{"formula": "Ag₃CuI₄", "sg": "R3̄m", "xc": "GFN1-xTB (tight binding)", "remark": "doubtful", "hole effective mass (harmonic mean over directions) [m₀]": 0.442}
{"formula": "ZnSnCl6", "case": "sheet", "xc": "DFT (r2SCAN)", "remark": "doubtful", "hole effective mass (harmonic mean over directions) [m₀]": 2.791}
{"formula": "nordenskiöldine (CaB₂SnO₆)", "case": "at 12 GPa", "xc": "DFT (PBEsol)", "hole effective mass (harmonic mean over directions) [m₀]": 2.281}
{"formula": "Sn₂Ge₃SiN₈", "sg": "C2/m", "xc": "DFT (PBEsol)", "hole effective mass (harmonic mean over directions) [m₀]": 0.711}
{"formula": "GeSi₂", "sg": "P3m1", "case": "+2% uniaxial strain along [0001]", "xc": "DFT (LDA)", "hole effective mass (harmonic mean over directions) [m₀]": 0.180, "strain energy per atom [meV/atom]": 4.445, "longitudinal stress in uniaxial tension (+) or compression (−) [GPa]": 3.502}
{"formula": "CaZnTi₂O₆", "sg": "P4/mmm", "xc": "DFT (PBE)", "remark": "doubtful", "hole effective mass (harmonic mean over directions) [m₀]": 1.441}
{"formula": "K2SnCl6", "sg": "P21/c", "case": "+2.4% biaxial strain in the (010) plane", "xc": "DFT (PBEsol)", "remark": "doubtful", "hole effective mass (harmonic mean over directions) [m₀]": 3.074}
{"formula": "HfTiSi2O8", "sg": "I-4m2", "xc": "DFT (PBE)", "hole effective mass (harmonic mean over directions) [m₀]": 2.189}
{"formula": "In₃GaSe₂S₂", "sg": "R3m", "case": "+1% biaxial strain in the (0001) plane", "xc": "PBE+D3(BJ)", "remark": "doubtful", "hole effective mass (harmonic mean over directions) [m₀]": 0.316}
{"formula": "Ba3B2As4", "sg": "P212121", "case": "+2% biaxial strain in the (010) plane, other dimensions held", "xc": "DFT (PBEsol)", "hole effective mass (harmonic mean over directions) [m₀]": 1.792, "average in-plane normal stress (+ tensile, − compressive) [GPa]": 1.159}
{"formula": "InGaAs2", "sg": "Pmn21", "xc": "LAK", "hole effective mass (harmonic mean over directions) [m₀]": 0.125}
{"formula": "PbGe₃Se₄", "sg": "Pm", "case": "-1.5% biaxial strain in the (001) plane", "xc": "DFT (LDA)", "remark": "doubtful: the gap is so narrow that the bands may be inverted", "hole effective mass (harmonic mean over directions) [m₀]": 0.272}